First-principles data

When a shorted capacitor of polar (Pca21) ZrO2 (001) between W(110) electrodes (8 cation planes thick, bcc W strained to fit the film, abrupt single-domain model, polarization counted from cubic fluorite, with 1/2 O added and 1/2 H added for each outermost cation at its top interface) is calculated with RPBE on r2SCAN+rVV10 geometries (remark: not checked against measurements; such voltages were far off in lab checks, mostly with the wrong sign), the V_bi at D = 0 (top electron barrier minus bottom) is -0.31 V.
When an O vacancy near the interface of SiO2 on relaxed Si0.25Ge0.75(001) (a-SiO2 side, 5.6 Å from interface 2, site with 2 Si nearest neighbors) is calculated with HISS (remark: one site in one model; shallow levels aren't counted), the stable charge state q for E_F anywhere in the Si0.25Ge0.75 band gap is 0.00 e.
We ran r2SCAN+rVV10 on a shorted capacitor of wurtzite Al0.67Sc0.33N (0001) between Mo(110) electrodes (8 cation planes thick, ordered alloy with zigzag chains of the rarer cation, bcc Mo strained to fit the film, abrupt single-domain model, with 1/3 N removed and 1/3 O added for each outermost cation at its top interface, polarized toward the top interface, at the interface that the polarization points toward) (remark: not checked against measurements) and found that its interface distance d from the film's terminal cations to the electrode's first atomic layer is 2.52 angstrom, its buckling Δz of the first electrode plane is 0.30 angstrom, its net Bader charge on the half of the electrode adjacent to the interface is -3.57 e/nm², its avg. Bader charge, outermost film N is -2.21 e, its avg. Bader charge, outermost film O is -1.68 e and its maximum vertical offset Δz of the film's N from its outermost cations (positive toward the electrode) is -0.51 angstrom.
We ran rev-vdW-DF2 on Nb in place of one Rh atom in the top plane of the Rh(100) surface and found that its signed vertical distance of Nb above the clean slab's top atoms is 0.06 angstrom, its shift of Nb from its lattice site is 0.06 angstrom, its d_min(Nb–Rh) is 2.65 angstrom, its Bader charge on Nb is 1.21 e and its maximal displacement magnitude among host atoms is 0.04 angstrom.